Calculated properties

Compound	Symmetry	Case	Theory	Result
CuGaMg<sub>4</sub>	I422	biaxially strained by +2.4% in the (110) plane	r²SCAN	V/N 19.5 Å^3/atom
C<sub>3</sub>H<sub>7</sub>NO<sub>2</sub>	P-1	at 2 GPa	HSE06+D3	calculated minimum direct energy gap 7.700 eV
CdCuNaS<sub>2</sub>	P3m1	at 6 GPa	DSH	calculated energy gap 2.22 eV
Ga₄Te₂SeS	Pm	+1% uniaxial strain parallel to [010]	HSE06+D3	V/N 27.4 Å^3/atom